B3LYP gives Al$_2$As$_3$Ga$_4$P$_3$ [P3m1, No. 156] a computed energy band gap of 2.37 eV.